Simulation summary

Calculations on F migration by the interstitial mechanism in IrSi (Pnma) (at rest F takes a site of Si and pushes that atom out, in the slowest direction, along [001]) with r²SCAN+rVV10 + harmonic transition-state theory on rescaled r²SCAN geometries and vibrations (remark: not checked against measurements; the barrier along one axis is at rougher settings; one hop wasn't confirmed by a DFT saddle, so a barrier may be higher; most of the impurity would be trapped at vacancies, so a measured diffusivity would be lower) yield a base-10 logarithm of the diffusivity D (m²/s) at 100 °C of -24.1, a base-10 logarithm of the diffusivity D (m²/s) at 400 °C of -16.1, a base-10 logarithm of the diffusivity D (m²/s) at 800 °C of -12.4, a diffusion activation energy Q (from the slope of the Arrhenius plot at 400 °C) of 1.33 eV and a base-10 logarithm of the Arrhenius prefactor for diffusion in m²/s at 400 °C of -6.1. Calculations on a C atom (bonded to O and 2 C, and to O of the surface) of intact adsorbed hexafluoroacetylacetone (enol) on hydroxylated monoclinic HfO2(-111), with 2.3 terminal OH, 2.3 bridging OH and 2.3 H2O per nm² (coverage 0.76 per nm²) with r²SCAN ΔSCF on r²SCAN+rVV10 geometries (remark: its lab check passed, but had no case like this; at best metastable, as a reacted form is lower; a bond of the surface opens) yield an E$_B$(C 1s) (adsorbate-free surface E$_{vac}$ = 0, calibrated to one experimental line) of 293.42 eV.